Chevrel-phase Mo6YS8 | HSE06 | density of states N(E) averaged over approximately EF ± 0.4 eV: 0.304 states/eV per atom
Pb3ZnS4 in #221 | HSE06 (remark: doubtful: it includes the strain energy of another functional's geometry) | ΔEf: -0.42 eV/atom
Sn3PtRh2La3 in #157, neutral platinum antisite on the rhodium site (Pt_Rh), 27-atom supercell, referenced to the pure elements | HSE06 (remark: doubtful: it includes the strain energy of another functional's geometry) | E_f: -0.75 eV
Zr3Sr2O8 in #12, substitutional scandium on the zirconium site (Sc_Zr) (site 2 of 2), substituted fraction x = 1/6 | LDA (remark: doubtful: it includes the strain energy of another functional's geometry) | energy of substitution: 2.62 eV
SnLa3Sb2 (010) in #71, t_film = 9.7 Å | PBEsol | work function: 4.02 eV
CrRh2 in I41/amd, (001) surface, 5.6 Å film | r2SCAN (remark: doubtful) | magnetization M: 0.69 μB per atom
VCo5 in Cmmm, (100) surface, 8.7 Å film | SCAN+rVV10 (remark: doubtful: it includes the strain energy of another functional's geometry) | surface energy γ: 2.71 J/m^2
AlInAsSb (110) in #31, t_film = 11.2 Å | r2SCAN | ionization potential (IP): 5.16 eV
AlIn3As2Sb2 in #5 | GAM | theoretical E_LUMO − E_HOMO: 0.074 eV
Ni4Cr (101) in #87, t_film = 8.7 Å | mBEEF | density of states N(E) averaged over approximately EF ± 0.2 eV: 1.356 states/eV per atom
HgZnMg2Te4 in #6 | PBEsol | incompressibility: 41 GPa
AgHg2InS4 in I-42m | PET-MAD-S 1.6 (machine-learned potential) | Hill shear modulus: 11.25 GPa | E_Hill: 31.56 GPa | C11: 62.23 GPa | C12: 52.20 GPa | C13: 50.15 GPa | C33: 60.25 GPa
Cs2ZnCl3F2 in Amm2 | LDA (remark: doubtful: it relaxed to a cell whose proportions differ from the given one's by over 8%) | density of states N(E) averaged over approximately EF ± 0.4 eV: 0.735 states/eV per atom | mixing energy relative to Cs2ZnF5 and Cs2ZnCl5 in the P4/mmm structure: -12.17 meV/atom
AlZnPd4Zr2 in #164, neutral aluminum vacancy (V_Al), 72-atom supercell, referenced to the pure elements | r2SCAN | E_f: 2.49 eV
ordered Mg0.5Hg0.5Te in #31, substitutional silver on the mercury site (Ag_Hg), substituted fraction x = 1/8 | TM (remark: doubtful: it includes the strain energy of another functional's geometry) | energy of substitution: 0.83 eV
SbSeCl in #186 | rVV10 | atomic volume: 28.7 A^3/atom
Sn3Au3CuIn2 (11-20) in #156, t_film = 9.2 Å | r2SCAN+SOC (remark: doubtful: it includes the strain energy of another functional's geometry) | surface energy γ: 0.56 J/m^2
Ge2SbAsF10 in #1 | LDA | directional harmonic mean hole mass ⟨1/mh*⟩⁻¹: 3.588 m₀
AcOH (10-10) in #166, t_film = 4.8 Å | PBEsol | EA: 2.11 eV
InZnPt (110) in #216, t_film = 6.5 Å | r2SCAN | work function: 4.29 eV
NaBC in #194 | HSE06 | unit-cell parameter a: 2.799 Å | lattice constant c: 8.355 Å | volumetric mass density: 2.685 g/cm³ | mean nearest-neighbour (NN) spacing: 1.957 Å | minimum interatomic distance: 1.616 Å
Al4Ni2HfY (010) in #38, t_film = 10.1 Å | HSE06 | density of states N(E) averaged over approximately EF ± 0.2 eV: 0.336 states/eV per atom
AuSb in R-3m, Sn substituting for Sb, 1 in 14 | PBEsol | energy of substitution: -0.20 eV
GaZrSe in #129, substitutional sulfur on the selenium site (S_Se), substituted fraction x = 1/8 | GAM | energy of substitution: -0.36 eV
ordered Sn0.4Ge0.6 in #12, neutral germanium vacancy (V_Ge) (site 3 of 3), in the germanium-rich limit, using a cell of 30 atoms | r2SCAN | E_f: 1.72 eV
B2 IrAl in Pm-3m, Li substituting for Al, 1 in 16 | r2SCAN | density of states N(E) averaged over approximately EF ± 0.4 eV: 0.108 states/eV per atom
ScHf2Pt9 in P4/mmm | HISS | density of states N(E) averaged over approximately EF ± 0.4 eV: 0.270 states/eV per atom
Sn2Si5 in C2/m, (100) surface, 16.4 Å film, hydrogen-capped | HSE06 | ionization potential (IP): 4.71 eV
Ti2MgC (11-20) in #194, t_film = 7.7 Å | r2SCAN | mean nearest-neighbour (NN) spacing: 2.284 Å | slab thickness d between the centres of the outermost atoms: 6.081 Å | minimum interatomic distance: 1.970 Å
AuAgCo4Zr6 in #139 | EAM (force field) | atomic volume: 17.7 A^3/atom
AuPd2Zr in #139 | HSE06 | theoretical VBM–CBM gap: 0.00 eV
MgTeO4 in #216 | MS1 | photon energy at which the absorption coefficient reaches 10 μm⁻¹: 4.303 eV | optical reflectivity at a wavelength of 589 nm: 4.145 % | n at 589 nm: 1.511 | Im(ñ) at 589 nm: 0.000 | n at 193 nm: 1.472 | Im(ñ) at 193 nm: 0.000